crystal & case & method & remark & result \\
\hline
α-cristobalite SiO$_{2}$(101) with 4.9 single Si-OH groups per nm² & etch step (*CH2)SiF2(CH3) + HF(g) + H2O(g) → *CH3 + H2O(g) + SiF3(CH3)(g) (HF breaking the last Si-C back bond, with H2O as the proton's relay), surface unit cell of 1.63 nm² & ωB97M-V//r²SCAN+rVV10 with a CCSD(T) cluster correction & not checked against measurements & co-adsorption energy of both molecules before reaction (negative if bound) -1.14 eV; energy of reaction between the separated reactants and the separated products -1.20 eV; reaction energy from the separated reactants to the adsorbed products, before desorption -2.16 eV; energy to desorb both gaseous products 0.97 eV \\
β-Si$_{3}$N$_{4}$(0001) with mixed NH$_{2}$ (6.0 per nm²) and NH (6.0 per nm²) termination & reaction N-ZrCl3* + NH3 + NH3 → N-ZrCl2(NH2)* + NH3·HCl (co-reactant's ligand exchange; following N-H* + ZrCl4 → N-ZrCl3* + HCl; the grafted Zr is bonded to one N and three NH2 of the surface), surface cell area 1.50 nm² & HSE06-D3(BJ)//r²SCAN+rVV10 & not checked against measurements & co-adsorption energy of both molecules before reaction, negative if bound -0.93 eV; reaction energy from separated reactants to adsorbed products, before desorption -0.38 eV \\